DFT results

Compound  Space group  Theory  Result
Ir7 Mg4 Si6  Im-3m, #229  r2SCAN meta-GGA  nearest neighbours (Ir–Si) 2.48 Å; nearest neighbours (Mg–Ir) 2.81 Å
Pd5Ag4Zn  P4/mmm  r2SCAN meta-GGA  nearest neighbours (Pd–Zn) 2.58 Å; nearest neighbours (Pd–Ag) 2.81 Å
Ca3 Pd4 Sn7  C2/m, #12  r2SCAN meta-GGA  nearest neighbours (Pd–Sn) 2.67 Å; nearest neighbours (Ca–Pd) 3.23 Å; nearest neighbours (Ca–Sn) 3.25 Å
C4H10N14O3  P-1, #2  r²SCAN+rVV10  nearest neighbours (H–N) 1.02 Å; nearest neighbours (O–N) 1.29 Å; nearest neighbours (C–N) 1.31 Å; nearest neighbours (N–N) 1.31 Å
As1 I2 Th2  P-3m1, #164  r²SCAN+rVV10  nearest neighbours (Th–As) 2.91 Å; nearest neighbours (Th–I) 3.28 Å
Ag2 F5  P-1, #2  r2SCAN meta-GGA  nearest neighbours (Ag–F) 1.91 Å
Ca1 Hf1 O7 Ti2  P-1, #2  r2SCAN meta-GGA  nearest neighbours (Ti–O) 1.81 Å; nearest neighbours (Hf–O) 2.02 Å; nearest neighbours (Ca–O) 2.38 Å
La1 Ni1 Sb2  I4/mmm, #139  r2SCAN meta-GGA  nearest neighbours (Ni–Sb) 2.54 Å; nearest neighbours (Sb–Sb) 3.13 Å; nearest neighbours (La–Ni) 3.30 Å